DFT results

[r2SCAN meta-GGA] amorphous In-Ga-Zn oxide (In:Ga:Zn = 1:2:1), O atom (bonded to 2 In and 1 Ga; 2.89 Å from the defect) at an O vacancy holding one H (charge -1; as H on metal; the missing O was bonded to 2 In and 1 Ga; nearest metals Ga at 1.6 Å, In at 1.9 Å, In at 2.3 Å, In at 3.2 Å and Zn at 3.3 Å) (remark: such values missed their lab check; a learned potential made the glass; metals trap two of the electrons, and in HSE06 such forms are almost never as stable as charge +1): oxygen-17 quadrupolar coupling C_Q = 5.39 MHz, asymmetry parameter η of the electric field gradient tensor = 0.56
[optB88-vdW//rev-vdW-DF2] molecularly adsorbed cyclohexa-1,3-diene on rhodium (211), chd: 1,3-cyclohexadiene (remark: the same calculation in rev-vdW-DF2 missed its lab check on binding energies): harmonic free energy of adsorption at 10 Pa and 200 °C = -1.54 eV, harmonic free energy of adsorption at 10 Pa and 300 °C = -1.26 eV, harmonic free energy of adsorption at 10 Pa and 400 °C = -0.99 eV